DFT results

Within r²SCAN+rVV10, the reaction O-H* + RuCp2 → O-Ru(C5H5)* + CpH (RuCp2 = bis(cyclopentadienyl)ruthenium) on amorphous SiO2 surface with an OH density of 4.1 nm⁻² (A = 1.45 nm² per cell) (remark: this method missed its lab check on barriers; one patch of a glass that a learned potential made; the adsorbed and transition states count from slightly different forms of the surface; the reference surface relaxed to a lower form; the slab has a lower form) is found to have a ΔE‡ (from the adsorbed state) of 1.62 eV.